DFT results

According to DFT (r2SCAN), HfO₂ in the monoclinic P21/c phase with cation-site fractions of 12.5% La and 6.25% Ti and a compensating O-site vacancy fraction of 3.12% (stress-free, one quasi-random Hf26La4Ti2O62 cell) (remark: not checked against measurements; the polar phase is strongly distorted) has an energy relative to the polar Pca21 phase of -12.8 meV per formula unit. At the r2SCAN+rVV10 level, the reaction Ta(NtBu)(NMe2)3 → Ta(NtBu)(NMe2)2* + NMe2* (Ta(NtBu)(NMe2)3 = (tert-butylimido)tris(dimethylamido)tantalum) at a full inhibitor layer of aniline (bound by aniline → C6H6N* + ½ H2; 2.0 per nm²) on bare W(110) (1.48 nm² cell) shows a reacting Ta-N distance at the transition state of 2.87 Å and a reacting N-W distance at the transition state of 3.18 Å. At the r2SCAN+rVV10 level, an isolated ZnO(101̄0) slab of 6 cation planes built from the P6_3mc wurtzite phase (2×1 cell, with 3 HF taken up on each face per 34 Å² cell) (remark: not checked against measurements; sensitive to the arrangement of H) shows a magnitude of the difference between its faces' vacuum levels of 0.02 eV and a change in ionisation energy from the bare film (from the bulk band edge, mean of both faces) of 0.15 eV. According to transition-state theory on RPBE//r2SCAN+rVV10, the reaction SiH2Cl* → SiH* + HCl(g) (elimination from an adsorbed fragment; the group's Cl leaves with one of its own H atoms) at two bonded surface atoms (Si-SiH2Cl and Si-H) on otherwise H-covered Si(110) (1.25 nm² cell) (remark: not checked against measurements; the products lie above the transition state) has a log10 of the rate constant of crossing the barrier in s⁻¹ (400 °C) of -4.8, a log10 of the rate constant of crossing the barrier in s⁻¹ (600 °C) of -0.6, a log10 of the rate constant of crossing the barrier in s⁻¹ (800 °C) of 2.0 and a log10 of the rate constant of crossing the barrier in s⁻¹ (1000 °C) of 3.8. According to r2SCAN-D4//ωB97X-D3(BJ), the gas-phase dissociative electron attachment e⁻ + ZrO2 → ZrO + O⁻ (remark: not checked against measurements; a ground state's spin is unsure) has a thermochemical threshold energy at 0 K of 5.14 eV. According to transition-state theory with Eckart tunneling on ωB97M-V//ωB97X-D3(BJ), the gas-phase oxidative addition RhCl(CO)2 + HI → RhHClI(CO)2 (remark: this method missed its lab check on rates; in ωB97M-V at 300 °C it's limited by collisions, so only an upper bound; overstated, as the saddle lies below the reactants; may be far slower at low pressure) has a log10 of the rate constant in cm³ molecule⁻¹ s⁻¹ (100 °C, high-pressure limit) of -9.6, a log10 of the rate constant in cm³ molecule⁻¹ s⁻¹ (200 °C, high-pressure limit) of -9.6, a log10 of the rate constant in cm³ molecule⁻¹ s⁻¹ (300 °C, high-pressure limit) of -9.6 and a log10 of the rate constant in cm³ molecule⁻¹ s⁻¹ (400 °C, high-pressure limit) of -9.7. According to DFT (r2SCAN), a perfect crystal of hcp Ru (pulled normal to (10-12) at 0 K with the lateral lattice held and no shear, in its smallest cell, which allows no slip) (remark: not checked against measurements) has an ideal tensile strength (the highest normal stress) of 40.9 GPa. According to PBE0-D3(BJ)/SMD//B3LYP-D4 with no outer waters, the aqueous ligand substitution [Si(OH)₄] + C₆H₆O₂ → [Si(C₆H₅O₂)(OH)₃] + H₂O (ligand, in any protonation state: catecholate) (remark: not checked against measurements, and ωB97M-V/SMD's mean absolute error on binding constants is 8.1 log units) has a log10 of the equilibrium constant at 25 °C of -3.5. According to DFT (r2SCAN), Zr₅Ir₃ (P6₃/mcm) (r2SCAN structure) has a product ρλ of resistivity and mean free path (constant mean free path, along a) of 29.2 ×10⁻¹⁶ Ω m², a product ρλ of resistivity and mean free path (constant mean free path, along c) of 11.0 ×10⁻¹⁶ Ω m² and a product ρλ of resistivity and mean free path (constant mean free path, from the conductivity's mean over directions) of 18.8 ×10⁻¹⁶ Ω m². According to rev-vdW-DF2, Mg in place of one Mo atom 4.4 Å below the Mo(110) surface (remark: this method missed its lab check on pure metals) has a substitution energy (Mg taken from solid Mg, Mo returned to solid Mo) of 0.75 eV. At the PBE0-D3(BJ)/SMD//B3LYP-D4 level, aqueous germanium–hydrogen bond oxidation in the Ge(SiH₃)₃–H cluster model of SiGe with HO₂⁻ as the oxidizing agent (3 further explicit waters, etchant at 1 mol/L, one-step oxidation) (remark: this method missed its lab check) shows a Gibbs energy of the reactant complex relative to the separated reactants (25 °C) of 28.9 kJ/mol, a Gibbs energy of the transition state relative to the separated reactants (Ge-O forms, H-O forms, Ge-H breaks and O-O breaks, 25 °C) of 101.2 kJ/mol and a Gibbs energy of the product complex relative to the separated reactants (25 °C) of -328.7 kJ/mol. According to HSE06 on r2SCAN+rVV10 geometries, ZrO₂ in the polar orthorhombic Pca2_1 structure with Al replacing 12.5% and Ti replacing 6.25% of the cations, charge-balanced by vacancies on 3.12% of the O sites (stress-free, one quasi-random Zr26Al4Ti2O62 cell, uniform polarization reversal with the polar and spacer layers swapping roles) has a theoretical band gap (at the transition state) of 4.70 eV. At the DFT-PBEsol level, HfO₂ in the polar orthorhombic Pca2_1 structure doped with Si at 3.12% of cation sites and containing uncompensated O vacancies at 3.12% of O sites (stress-free, one quasi-random Hf31SiO62 cell, lowest unconstrained path found for polarization reversal in 32 formula units) (remark: not checked against measurements; the saddle is unconfirmed; a path that begins at a vacancy wasn't tried) shows a switching barrier of 48.8 meV per formula unit. At the scalar-relativistic ωB97M-V level, an isolated Mn⁰–Ir⁰ atom pair (lowest electronic state found, relative to the separate atoms) (remark: not checked against measurements) shows an interaction energy (0.7 Å apart) of 711.7 eV, an interaction energy (0.8 Å apart) of 400.4 eV and an interaction energy (0.9 Å apart) of 232.5 eV. At the B3LYP-D4/C-PCM level, Si-Si bond cleavage in SiH(SiH₃)₂-SiH₃ (a cluster model of silicon) by F⁻ in aqueous solution (3 further explicit waters, etchant at 1 mol/L, direct path with no adduct) (remark: this method missed its lab check) shows a Gibbs energy rise at 25 °C (between the two points that set ωB97M-V's barrier) of 143.5 kJ/mol. At the optB88-vdW//rev-vdW-DF2 level, AlBrCl adsorbed on Al-terminated Al3Ti(110) (remark: the same calculation in rev-vdW-DF2 missed its lab check) shows a formation energy (against Al(s), HBr(g), HCl(g) and H2(g)) of -3.68 eV.